Compound, Symmetry, System, Functional, Result
Ta2Nb2CN3, I4/mmm, biaxially strained by +3% in the (001) plane, optB88-vdW, density of states within about 0.2 eV of the Fermi level 0.493 states/eV per atom
Cu3Al, Pmmm, -, LAK, density of states within about 0.2 eV of the Fermi level 0.271 states/eV per atom; mean Fermi velocity 10.54 10⁵ m/s
W3TiSi5, Cm, -, r²SCAN+rVV10, density of states within about 0.2 eV of the Fermi level 0.185 states/eV per atom
WVS2Te2, -, 2D form, GGA-PBE, density of states within about 0.2 eV of the Fermi level 0.563 states/eV per atom; spin polarisation near the Fermi level -27.90 %; largest spin moment on one atom 0.310 μB